Computed values

At the HSE06 on r2SCAN geometries level, bulk ZnO (P63mc) in which tin occupies 2.78% of the zinc positions (impurity density 1.2×10²¹ cm⁻³) (periodic array of neutral dopants, at the undoped r2SCAN lattice, no spin-orbit coupling) (remark: not checked against measurements; the conduction band edge is ill-defined) shows a change in energy on doping of the lowest level arising from the conduction band edge splitting of -0.803 eV, a spectral weight of the lowest CBM-derived level of 69 %, a doping-induced energy shift of the second level from the bottom of the split CB edge manifold of 1.023 eV and an unfolded spectral weight of the second-lowest component of the split conduction band minimum of 30 %. At the r2SCAN level, 1.56 at.% Si-substituted Ge (Fd-3m, impurity density 6.8×10²⁰ cm⁻³) (periodic array of neutral dopants, at the undoped r2SCAN lattice, no spin-orbit coupling, conduction band edge taken at L) (remark: not checked against measurements) shows a change in energy on doping of the lowest level arising from the conduction band edge splitting of -0.011 eV, a spectral weight of the lowest CBM-derived level of 76 %, a doping-induced energy shift of the second level from the bottom of the split CB edge manifold of 0.049 eV and an unfolded spectral weight of the second-lowest component of the split conduction band minimum of 23 %. According to TASK on r2SCAN geometries, Si-site-doped SiGe (F-43m) with 3.7×10²⁰ Bi atoms per cm³ (1.56% of that sublattice) (ordered alloy, periodic array of neutral dopants, at the undoped r2SCAN lattice, no spin-orbit coupling) (remark: not checked against measurements) has a change in energy on doping of the lowest level arising from the conduction band edge splitting of -0.058 eV, a spectral weight of the lowest CBM-derived level of 86 %, a doping-induced energy shift of the second level from the bottom of the split CB edge manifold of 0.076 eV and an unfolded spectral weight of the second-lowest component of the split conduction band minimum of 9 %.